{"formula": "GaAs", "sg": "F-43m", "case": "C on Ga's site at the As core of the 30° Shockley partial, Burgers vector 1/6⟨112⟩, line along ⟨110⟩, glide plane (111), core structure: glide set, with its core atoms paired along the line, one defect per 16.0 Å of line", "xc": "HSE06 on r²SCAN geometries", "remark": "the same calculation in r2SCAN missed its lab check in Si", "binding energy to the dislocation (positive = attractive) at a Fermi level 0.12 eV above the VBM [eV]": 0.40, "binding energy to the dislocation (positive = attractive) at a Fermi level 0.93 eV above the VBM [eV]": 0.88}
{"formula": "amorphous In-Ga-Zn oxide (In:Ga:Zn = 1:3:2)", "case": "O atom (bonded to 2 Ga and 1 Zn at 1.85 to 2.01 Å), defect-free, quenched sample 5", "xc": "HSE06 on r²SCAN geometries", "remark": "such values missed their lab check; a learned potential made the glass", "¹⁷O quadrupole coupling C_Q (eQV_zz/h) [MHz]": 4.12}
{"formula": "a-InGaZnO₄ obtained at a quenching rate of 270 K ps⁻¹", "case": "Zn atom (bonded to 5 O; 2.62 Å from the defect) at interstitial H (charge +1; as a hydroxyl; nearest metals Ga at 2.3 Å, In at 2.5 Å, Ga at 2.5 Å, Zn at 2.6 Å and Ga at 2.7 Å)", "xc": "r²SCAN", "remark": "such values missed their lab check; a learned potential made the glass", "QCC C_Q for Zn-67 [MHz]": 20.5, "quadrupole asymmetry parameter η": 0.83}
{"formula": "substitutional N on the O site in amorphous In-Zn-O (In:Zn = 1:3)", "case": "at an O site originally bonded to Zn at 1.99 Å, Zn at 2.02 Å, In at 2.13 Å, In at 2.30 Å", "xc": "HISS", "remark": "a learned potential made the glass; not checked against measurements, and a related check on crystals missed; a single hole may be bound too weakly; one site in one model", "(+1/0) CTL below the CBM [eV]": 1.62, "(0/-1) CTL below the CBM [eV]": 1.50, "(+1/0) CTL above the VBM [eV]": 1.41, "(0/-1) CTL above the VBM [eV]": 1.53}
{"formula": "reaction of adsorbed N₂H₄ with adsorbed Cl to form adsorbed NH₂NH and HCl on the N-terminated (10-11) surface of ε-TaN", "xc": "harmonic transition-state theory on optB88-vdW//rev-vdW-DF2", "remark": "the same calculation in rev-vdW-DF2 missed its lab check on barriers; probably too high; only an estimate, as no saddle converged; a reactant or product has no intact minimum", "log10 of the forward rate constant in site⁻¹ s⁻¹ at 200 °C and unit coverages": -3.6, "log10 of the forward rate constant in site⁻¹ s⁻¹ at 300 °C and unit coverages": -0.3, "log10 of the forward rate constant in site⁻¹ s⁻¹ at 400 °C and unit coverages": 2.1}
{"formula": "gas-phase reaction SiI3N(C(CH3)(NCH(CH3)2))(CH(CH3)2) → SiI2N(C(CH3)(NCH(CH3)2))(CH(CH3)2) + I", "xc": "r²SCAN+rVV10//PBE0-D3(BJ)", "ΔH_rxn at 298 K [kJ mol⁻¹]": 236.8}
{"formula": "gas-phase dissociative electron attachment e⁻ + Sn(vinyl) → Sn + C2H3⁻", "xc": "CCSD(T)//ωB97X-D3(BJ)", "remark": "not checked against measurements; an atom's spin-orbit lowering may be too small", "thermochemical onset at 0 K [eV]": 1.96}
{"formula": "Si-O bond breaking by HF(aq) plus H₃O⁺(aq) in SiO₂ modeled as a Si(OSiH₃)₃-OH cluster", "case": "3 further explicit waters, etchant at 1 mol/L, its parts already together, associative path", "xc": "ωB97M-V/C-PCM//B3LYP-D4", "remark": "this method missed its lab check", "complexation free energy at 25 °C (reactant complex minus separated reactants) [kJ mol⁻¹]": 30.6, "free energy of activation from the separated reactants to the first transition state at 25 °C (Si–F bond formation with 2 hydrogen transfers) [kJ mol⁻¹]": 80.7, "relative free energy ΔG of the adduct IM1 at 25 °C (separated reactants taken as zero) [kJ mol⁻¹]": 60.5, "Gibbs free energy of the second intermediate (adduct) relative to the separated reactants at 25 °C [kJ mol⁻¹]": 41.0, "Gibbs free energy of TS3 (Si-O bond cleavage) relative to the separated reactants at 25 °C [kJ mol⁻¹]": 42.2, "Gibbs energy ΔG of the post-reactive complex relative to the reactants at infinite separation (25 °C) [kJ mol⁻¹]": 6.1}
{"formula": "third transition state in the aqueous cleavage of the Hf-O bond of Hf(OH)3-OY(OH)2(H2O) (a cluster model of doped or mixed HfO2) by HF with H3O⁺", "case": "3 further explicit waters, etchant at 1 mol/L, its parts already together, a path on which the metal first binds the new group; at this point: Hf-O breaks", "xc": "B3LYP-D4/C-PCM", "d(Hf–O) for the bond to the leaving group [Å]": 3.352, "imaginary frequency (absolute value) [cm^-1]": 51}
{"formula": "vacant O site near the boundary between non-crystalline Al₂O₃ and non-crystalline InGaZnO₄", "case": "0.6 Å into the amorphous Al2O3 from interface 1, at a site bonded to 3 Al, Fermi level at the VBM of amorphous InGaZnO4, against O2 molecules", "xc": "HSE06", "remark": "one site in one model; not checked against measurements", "defect formation energy in charge state 0 [eV]": 6.50}
{"formula": "diamond cubic silicon", "sg": "Fd-3m, #227", "case": "Hf in an interstitial position, net spin 2 μB at charge +2 and 3 μB at charge +1", "xc": "HISS", "remark": "the spin is unsure; this method missed its lab check", "(+2/+1) CTL above the VBM [eV]": 0.54, "(+2/+1) CTL below the CBM [eV]": 0.88, "observed": "Si (Fd-3m): defect level above the valence band 0.32 eV (for Hf, double donor, interstitial, activation energy), defect level above the valence band 0.32 eV (single crystal, for Hf, double donor, interstitial, DLTS)"}
{"formula": "gaseous AuO⁻", "case": "singlet, anion of: gold monoxide", "xc": "ωB97X-D3(BJ)", "charge on the Au atom from Hirshfeld population analysis (HPA) [e]": -0.33, "charge on the O atom from Hirshfeld population analysis (HPA) [e]": -0.67}
{"formula": "amorphous In-Ga-Zn oxide (In:Ga:Zn = 1:4:1)", "case": "O atom (bonded to 2 In and 2 Ga; 2.46 Å from the defect) at an O vacancy (charge 0; the missing O was bonded to 1 In and 2 Ga; nearest metals Ga at 1.3 Å, Ga at 1.7 Å, In at 2.5 Å, Ga at 3.1 Å and Ga at 3.4 Å)", "xc": "r²SCAN", "remark": "such values missed their lab check; a learned potential made the glass", "¹⁷O quadrupole coupling C_Q (eQV_zz/h) [MHz]": -2.49, "quadrupole asymmetry parameter η": 0.78}
{"formula": "surface reaction C₂H₂_ads → CHC_ads + H_ads on Mo(110) with 10.7 × 10¹⁴ cm⁻² of preadsorbed O", "case": "1.12 nm² cell", "xc": "harmonic transition-state theory on RPBE//rev-vdW-DF2", "remark": "the layer has a lower arrangement that the search missed; the layer rearranges into a higher form than its reference, and a lower one may exist; any barrier to entering the layer is left out", "base-10 logarithm of the reaction probability per incident gas molecule at 300 °C, if not blocked by the layer": 0.0}
{"formula": "the third intermediate in the aqueous cleavage of the Si-N bond of Si(NH2)3-NHSiH3 (a cluster model of silicon nitride) by two HF", "case": "3 further explicit waters, etchant at 1 mol/L, its parts already together, associative path; at this point: adduct", "xc": "ωB97M-V/SMD//B3LYP-D4", "Wiberg index of the scissile Si–N bond to the leaving group": 0.65, "IAO net charge q(Si) of the central atom [e]": 1.80, "charge of the departing N atom in the intrinsic atomic orbital basis [e]": -1.20}
{"formula": "β-gallium oxide", "sg": "C2/m, #12", "case": "oxygen divacancy, on the O site with 3 Ga neighbours at a mean 1.91 Å and the O site with 3 Ga neighbours at a mean 1.87 Å, net spin 1 μB at charge +3 and 0 μB at charge +2, in a metastable form at charge +3", "xc": "DD-r²SCAN", "remark": "one charge is never the lowest (negative U); the pair isn't bound at some charges", "(+3/+2) CTL above the VBM [eV]": 1.57, "(+3/+2) CTL below the CBM [eV]": 3.97}